Simulation summary

crystal, symmetry, system, method, remark, result
rhombohedral Cs4RbCuSb2, "R-3m, No. 166", uniaxial strain ∥ [1-100]: +1%, GLLB-SC, -, mean electron effective mass 0.26 m_e
rhombohedral Zr2WTi2C5, "R3m, No. 160", -, r2SCAN, -, lattice constant a 3.176 Å; lattice constant c 38.89 Å; density 7.657 g/cm³; mean distance to the nearest neighbour 2.229 Å; shortest distance from W to its first shell of neighbours 2.200 Å; longest distance from W to its first shell of neighbours 2.200 Å
trigonal CsLuZnF6, "P312, No. 149", constrained to the CsScZnF6 lattice, PET-MAD-S 1.6+D3(BJ) (machine-learned potential), -, shear modulus (Hill average) 9.29 GPa; Young's modulus (Hill average) 26.05 GPa; elastic constant C11 65.23 GPa; elastic constant C12 48.41 GPa; elastic constant C13 34.86 GPa; elastic constant C33 46.60 GPa
Be2HgZn2Se5, R3m, +0.75% uniaxial strain along [11-20], PBEsol, -, volume 21.4 Å³/atom
orthorhombic TaAs2SbO10, "Fmm2, No. 42", under 8 GPa pressure, PBEsol, -, calculated smallest direct gap 0.205 eV
triclinic IBr3, "P-1, No. 2", under 2 GPa pressure, rev-vdW-DF2, -, volume 30.5 Å³/atom
cubic TbRu4Au, "F-43m, No. 216", -, PBEsol, -, net magnetic moment 0.81 μB/atom
orthorhombic Co3Cu, "Pmmn, No. 59", -, MS-B86bl, doubtful: it includes the strain energy of another functional's geometry, formation energy 0.06 eV/atom
orthorhombic ScBiO4, "Cmmm, No. 65", -0.5% (010) biaxial strain, PBEsol, -, volume 12.8 Å³/atom
cubic MnCo2, "Fd-3m, No. 227", constrained to the TiCo2 lattice, r2SCAN, -, density of states within about 0.2 eV of the Fermi level 0.838 states/eV per atom; spin polarisation near the Fermi level -67.73 %; shear modulus (Hill average) 40.60 GPa; Young's modulus (Hill average) 113.6 GPa; elastic constant C11 209.4 GPa; elastic constant C12 176.1 GPa
trigonal Ti3Co8Al, "P3m1, No. 156", -, PBEsol, -, volume 11.6 Å³/atom
trigonal HfTiVTe6, "P3m1, No. 156", -, optB88-vdW, -, net magnetic moment 0.14 μB/atom